compound; symmetry; system; method; result
TaWB2; I41md; -; r²SCAN; formation enthalpy -0.6 eV atom⁻¹
Ba3Ca4Li; R-3m, No. 166; start: r²SCAN; G₀W₀@r2SCAN; "hot-electron lifetime at 2 eV (G0W0) 2.5 fs; inelastic mean free path of electrons at 2 eV from one-shot GW 0.5 nm; G0W0 hole lifetime at 2 eV 1.2 fs; hole λ_inel (2 eV, G₀W₀) 0.7 nm; inelastic mean free path of electrons at 5 eV from one-shot GW 0.1 nm"
In11N12Y; Pmc21, No. 26; -; r2SCAN+rVV10; magnetic moment per atom 0.0 μB per atom
Ti3N; P6322; (10-10) surface; r²SCAN; surface energy 2.4 J/m2